Computed values

Ni on the Ir site in intermetallic IrAg2CuAl4 [P3m1] (site fraction 1/4) was studied in vdW-DF (remark: doubtful: it includes the strain energy of another functional's geometry), where its ΔE_sub equals 0.85 eV. A (110)-oriented surface of intermetallic Zr2Al3 [P4/m] (14.0 Å thick film) was studied in HSE, where its work function Φ equals 3.59 eV. A neutral As-site vacancy in In3AlP3As [Pmm2] (32-atom cell, μ_i = μ_i(pure element)) was studied in LDA (remark: doubtful), where its defect formation enthalpy ΔH_f equals 2.30 eV. Within r²SCAN, a (11-20)-oriented surface of lithium magnesium zinc nitride (Li2MgZnN2) [R3m] (6.9 Å thick film) is found to have an ionization energy of 3.24 eV. intermetallic La2CoAg [P21/m] was studied in HSE, where its theoretical electronic band gap equals 0.00 eV. Within PET-OMat-S+D3(BJ) (machine-learned potential), CdHg6SeS6 [Imm2] is found to have a bulk modulus K of 55 GPa. A neutral Y-site vacancy (next to 2 Bi, 1 Si and 3 Te) in Y8SiBi3Te4 [R-3m] (32-atom cell, μ_i = μ_i(pure element)) was studied in r²SCAN, where its defect formation enthalpy ΔH_f equals 2.31 eV. A neutral Hf-site vacancy in intermetallic HfNbMn2 [Fm-3m] (32-atom supercell) was studied in r²SCAN, where its near-Fermi-level density of states (DOS, window half-width ≈ 0.4 eV) equals 0.726 states/eV per atom, its spin polarization near the Fermi level equals -48.68 %, its total spin magnetic moment of the cell equals 10.11 μ_B and its largest local magnetic moment (spin contribution) equals 1.845 μ_B.